First-principles data

a-InGaZnO4 (low density, 5.53 g/cc), Zn atom (neighbours O at 1.92, 1.96, 1.98 and 2.02 Å; nearest metal Zn at 2.95 Å), defect-free, quenched sample 6
functional: r2SCAN ΔSCF
remark: not checked against measurements; a learned potential made the glass
Zn 2p binding energy relative to the average for zinc in the defect-free film: 0.28 eV

PH3 adsorbed on Si(100)-(2×1), with one Cl on each dimer atom, coverage 0.85 per nm², intact
functional: r2SCAN+rVV10
minimum non-bonding separation of adsorbate P from surface Cl: 3.60 Å
largest change in P-H bond length on adsorption: -0.001 Å

Ge-Ge bond breaking by HF in aqueous germanium etching (cluster model Ge(GeH3)2(OH)-GeH3), 3 further explicit waters, etchant at 1 mol/L, direct path with no adduct
functional: r2SCAN-D4/SMD//B3LYP-D4
remark: this method missed its lab check; the change with temperature is unreliable; ωB97M-V's barriers for Ge and SiGe are far above those from measured etch rates
log10 of the per-bond transition state theory rate in s⁻¹ at 80 °C in 1 M etchant: -8.0

amorphous HfO2 with 6.7×10¹⁴ OH/cm², reaction O-H* + Hf(NMe2)4 → O-Hf(NMe2)3* + HNMe2 (Hf(NMe2)4 = tetrakis(dimethylamido)hafnium) at a full inhibitor layer of 3-hexyne (bound by hexyne + H* → C6H11*; 2.5 per nm²), 1.19 nm² cell
functional: optB88-vdW//r2SCAN+rVV10
remark: not checked against measurements; a surface atom is drawn up, over an unknown barrier; one patch of a glass that a learned potential made
reaction energy to the adsorbed products, relative to the separated reactants: -0.49 eV
reaction energy between isolated reactants and isolated products: 0.05 eV

clean α-Al2O3(0001) surface, ordered monolayer of the thiol C11H22S (R-SH → RS* + H*, R = undec-10-enyl, H* on a surface anion), 2.56 molecules per nm², 1 per cell
functional: r2SCAN+rVV10 on rev-vdW-DF2 geometries
remark: not checked against measurements
reaction energy per molecule relative to the uncoated surface and gas-phase molecules (negative = favorable): -2.40 eV

NHNH adsorbed on Ru(0001) precovered with 11.8 O per nm², 1.02 nm² cell
functional: r2SCAN+rVV10//rev-vdW-DF2
remark: the same calculation in rev-vdW-DF2 missed its lab check on clean surfaces
ΔE_ads (negative for stable adsorption): -1.70 eV
coverage-induced change in adsorption energy from the clean surface (positive if weaker): 1.17 eV

Ir (Fm-3m), B migration by the interstitial mechanism
functional: r2SCAN+rVV10 + harmonic transition-state theory on rescaled r2SCAN geometries and vibrations
remark: the same calculation in r2SCAN missed its lab check on diffusivities
base-10 logarithm of the diffusivity D (m²/s) at 100 °C: -38.5
base-10 logarithm of the diffusivity D (m²/s) at 400 °C: -24.0
base-10 logarithm of the diffusivity D (m²/s) at 800 °C: -17.3
diffusion activation energy Q (from the slope of the Arrhenius plot at 400 °C): 2.41 eV
base-10 logarithm of the Arrhenius prefactor for diffusion in m²/s at 400 °C: -6.0

amorphous indium gallium zinc oxide with an atomic ratio of In:Ga:Zn = 1:3:2, O atom (bonded to 2 Ga and 1 Zn; 3.97 Å from the defect) at interstitial H (charge -1; as H on metal; nearest metals Zn at 1.7 Å, Zn at 1.7 Å, Ga at 2.8 Å, Ga at 3.0 Å and Ga at 3.4 Å)
functional: LAK on r2SCAN geometries
remark: such values missed their lab check; a learned potential made the glass; usually not the lowest form at this charge
¹⁷O quadrupole coupling constant (C_Q): 4.74 MHz

NiSi2, [11-2]-oriented open step edge on the (111) face, fluorite structure, unreconstructed, terrace ending in a whole Si-Ni-Si layer, one layer high, from the vicinal (132) surface with terraces 7.6 Å wide, lowest-energy edge termination in PBEsol at midway chemical potentials, whose least coordinated atom is Si with 5 neighbours, stoichiometric, for the Si atom with 9 neighbours within 2.80 Å
functional: PBEsol
outward relaxation perpendicular to the vicinal surface relative to the bulk-terminated position: 0.13 Å
mean bond-length relaxation (d − d_bulk)/d_bulk: 0.8 %

isolated neutral Cl–Zr diatomic system, lowest electronic state found, spin-unrestricted
functional: scalar-relativistic r2SCAN
number of spin-up minus spin-down electrons with the atoms 2 Å apart: 3

hydroxylated α-cristobalite SiO2(101) with 4.9 single silanols per nm², reaction O-Hf(C5H5)(NMe2)2* + H → O-Hf(C5H5)(NMe2)* + HNMe2 (ligand's removal by a hydrogen atom; following O-H* + HfCp(NMe2)3 → O-Hf(C5H5)(NMe2)2* + HNMe2; the grafted Hf is bonded to one O of the surface), 1.63 nm² cell
functional: ωB97M-V//r2SCAN+rVV10
remark: not checked against measurements
reaction energy at the most stable site found, from separated reactants to separated products: -0.27 eV

wurtzite AlN co-doped with Mg (12.5% of cation sites) and W (4.17% of cation sites), stress-free, one quasi-random Al40Mg6W2N48 cell, single domain
functional: r2SCAN
remark: the same calculation in r2SCAN+rVV10 missed its lab check
piezoelectric charge coefficient (d33): 8.2 pm/V
piezoelectric charge coefficient (d31): -3.0 pm/V
piezoelectric charge coefficient (d15): -2.4 pm/V
film piezoelectric modulus d33,f under substrate clamping, along c: 6.05 pm/V

wz-GaN with Zr and compensating vacancies on 6.25% and 2.08% of the cation lattice sites, respectively, stress-free, one quasi-random Ga44Zr3N48 cell
functional: r2SCAN
remark: not checked against measurements
lattice constant a: 3.214 Å
lattice constant c: 5.204 Å

clean (111) facet of Cu, reaction HfCp2Me2 → Hf(C5H5)Me2* + C5H5* (HfCp2Me2 = bis(cyclopentadienyl)dimethylhafnium), 0.88 nm² cell
functional: r2SCAN+rVV10
remark: crowded by its periodic images
net Bader charge of the reacting Cu atom at the TS: 0.07 e
net Bader charge of the reacting Hf atom at the TS: 2.16 e

surface reaction NH3_ads → NH2_ads + H_ads on Mo(110) with 1.7 × 10¹⁴ cm⁻² of preadsorbed C6H6, 1.75 nm² cell
functional: optB88-vdW//rev-vdW-DF2
remark: the same calculation in rev-vdW-DF2 missed its lab check on clean surfaces' barriers; the clean surface's cell may differ in width
change in apparent activation energy relative to the clean surface, both measured from the gas phase: 0.15 eV

β-Si3N4(0001) with NH2 and NH coverages of 6.0 and 6.0 nm⁻², band of the symmetric N-H stretch of NH2 bonded to Mo (one mode per cell) at the reacting site after the step N-MoCl4* + NH3 → N-MoCl3(NH2)* + HCl (earlier: MoCl5 binds at N-H and loses Cl as HCl; one surface proton had also moved), 1.5 nm² cell
functional: r2SCAN+rVV10
remark: such values missed their lab check in r2SCAN+rVV10; the product may have lower forms
harm. freq.: 3467 cm^-1
fundamental frequency in the Morse oscillator model: 3306 cm^-1
harmonic wavenumber ν̃ of the deuterated analogue (D instead of H): 2502 cm^-1

gaseous SeH(NHMe), name: hydrido(methylamido)selenium
functional: CCSD(T)//ωB97X-D3(BJ)
remark: not checked against measurements
ionization energy without geometry relaxation: 9.14 eV
adiabatic ionisation energy: 8.08 eV
adiabatic electron affinity (anion is a weakly bound complex of fragments): 0.36 eV
vertical photodetachment energy of the anion (loosely associated fragments): 2.57 eV

La,Sc-codoped m-HfO2 (P21/c), 3.12% La and 3.12% Sc per cation site, compensating V_O on 1.56% of O sites, stress-free, one quasi-random Hf30LaScO63 cell
functional: LDA
remark: not checked against measurements
shortest edge length of the pseudo-cubic unit cell: 5.060 Å
intermediate pseudo-cubic cell parameter: 5.154 Å
longest edge of the pseudocubic cell: 5.224 Å

the gas-phase dissociation MoCp⁺ → Mo⁺ + Cp
functional: ωB97M-V//ωB97X-D3(BJ)
remark: not checked against measurements
reaction energy for dissociation at 0 K: 3.54 eV

monoclinic As2Se3 (P2_1/c), Sn_{As} center, on the 4e site with 3 Se neighbours at a mean 2.42 Å
functional: HSE06
remark: a charge may not be stable; not checked against measurements
ZPL position for electron capture by a center of charge 0: 1.21 eV
dFC (electron capture, initial charge state 0): 0.41 eV
mean energy of the phonons coupled to electron capture by a center of charge 0: 17 meV
lower bound on the Huang–Rhys factor S for electron capture in charge state 0: 24.3
classical electron capture barrier ΔEb (initial charge 0): 0.39 eV
luminescence band maximum for radiative capture of an electron by the defect with charge 0: 0.80 eV

Si• with Ge, O and Si back bonds near the interface of HfO2/SiO2 on Si0.75Ge0.25(001) coherently strained to Si, 0.6 Å into the Si0.75Ge0.25 from interface 1, the upper (001) face of Si0.75Ge0.25 against SiO2, total charge -1, reaction: Si-H + H in a bond of the channel → bare Si + H2
functional: r2SCAN
remark: one path at one site in one model; the bonds that change differ from those named; an end point may not be fully relaxed; more than one step, with one saddle converged; the path dips below its end; only H's modes are counted, with one too many at the saddle; the same calculation in HSE06 missed its lab check
zero-point vibrational energy (ZPVE) correction to the forward barrier height, with H: -0.057 eV
zero-point correction to the forward migration or reaction barrier for ²H: -0.040 eV
ΔE_ZPE,rev (H): -0.009 eV
ΔE_ZPE,rev (D): -0.006 eV
zero-point energy correction to the reaction energy, with hydrogen: -0.048 eV
zero-point energy contribution to ΔE of reaction, with deuterium: -0.034 eV

SiGe (F-43m) with Ga on 0.926% of the Ge sites (2.2×10²⁰ cm⁻³), ordered alloy, periodic array of neutral dopants, at the undoped r2SCAN lattice, no spin-orbit coupling
functional: LAK on r2SCAN geometries
remark: not checked against measurements
rms hole–impurity matrix element times supercell volume at momentum transfer 0.38 Å⁻¹, 0.14 eV from the band edge: 95 eV Å³

layered hexagonal (held flat) Al0.75Sc0.25N with La on 16.7% of the cation sites, clamped to the wurtzite phase's (0001) plane at -1% biaxial strain, one quasi-random Al28Sc12La8N48 cell
functional: LDA
remark: not checked against measurements
lattice constant a: 3.307 Å
lattice constant c: 4.881 Å